Crystal  System  Theory  Remark  Result
gas-phase reaction Ru(cod)(CO)3 → Ru(CO)3 + cod  cod: 1,5-cyclooctadiene  optB88-vdW//PBE0-D3(BJ)  not checked against measurements  reaction enthalpy at 298 K 229.9 kJ/mol
the gas-phase reaction GeCl3(NHiPr) → GeHCl3 + HN=CMe2  -  ωB97M-V//PBE0-D3(BJ)  not checked against measurements  reaction enthalpy at 298 K 100.9 kJ/mol; Gibbs energy change on reaction at 298 K and 1 bar 51 kJ/mol; Gibbs energy change on reaction at 500 K and 1 bar 14 kJ/mol; Gibbs energy change on reaction at 700 K and 1 bar -22 kJ/mol
reaction of SiCl4 with CH3OH to form SiCl3OCH3 and HCl in the gas phase  -  r²SCAN-D4//ωB97X-D3(BJ)  -  enthalpy of reaction at 298 K -29.9 kJ/mol
reaction RhCl(CO)2(g) + SiH4(g) → Rh(SiH3)(CO)2(g) + HCl(g)  -  r²SCAN-D4//ωB97X-D3(BJ)  not checked against measurements  enthalpy of reaction at 298 K 37.1 kJ/mol